First-principles data

When tetrakis(dimethylamido)hafnium adsorbed on a full inhibitor layer of butyltrihydroxysilane (bound by Si(nBu)(OH)3 + OH* → SiC4H11O3* + H2O; 4.2 per nm²) on amorphous HfO2 with 6.7 OH per nm² (1.19 nm² cell) is calculated with HSE06-D3(BJ)//r2SCAN+rVV10 (remark: not checked against measurements; one patch of a glass that a learned potential made; the reference layer relaxed to a lower form), the molecular adsorption energy (negative if bound) is -0.74 eV.

We ran rev-vdW-DF2//r2SCAN+rVV10 on the reaction C2H5O* → C2H4 + OH* at a full inhibitor layer of ethanol (bound by EtOH + OH* → C2H5O* + H2O; 5.7 per nm²) on wurtzite CoO(0001) with 5.7 bridging OH per nm² (a model of cobalt's native oxide) (1.40 nm² cell) (remark: r2SCAN+rVV10 missed its lab check on layers' densities and losses; the reference surface relaxed to a lower form; this method nearly closes the oxide's gap) and found that its largest barrier from a minimum on the path itself is 2.00 eV and its desorption energy of the gaseous product is 0.70 eV.

We ran transition-state theory on optB88-vdW//r2SCAN+rVV10 on the reaction [C7H5O2]* + MoCl5 → Cl* + [C7H5O2]MoCl4* at a full inhibitor layer of benzoic acid (bound by PhCOOH → C7H5O2* + ½ H2; 2.0 per nm²) on bare molybdenum(110) (1.54 nm² supercell, gas pressure 10 Pa) (remark: not checked against measurements; a higher saddle may lie on the way; no saddle was found; the product can fall back, so it assumes a further step that takes 1 s; the products lie above the transition state; with estimated vibrations) and found that its log10 of the net rate per site in s⁻¹, ignoring competing reactions (250 °C) is -3.6, its log10 of the net rate per site in s⁻¹, ignoring competing reactions (400 °C) is -2.8 and its log10 of the net rate per site in s⁻¹, ignoring competing reactions (550 °C) is -4.0.

We ran optB88-vdW//r2SCAN+rVV10 on the reaction O-H* + HfCl4 → O-HfCl3* + HCl at a full inhibitor layer of 3-hexyne (bound by hexyne + H* → C6H11*; 3.1 per nm²), less one molecule per cell, on O-covered TiN(111) (1 ML O in the sites the next N layer would occupy), 1/3 of the O carrying H (slab cell with a surface area of 1.62 nm²) (remark: not checked against measurements; the top may be a constrained point on the way into the layer) and found that its transition-state energy (relative to the separated reactants) is -0.04 eV, its activation barrier (from the adsorbed state) is 0.65 eV and its shift of the transition-state energy by the inhibitor (inhibited less uninhibited surface, each at its best site) is 1.02 eV.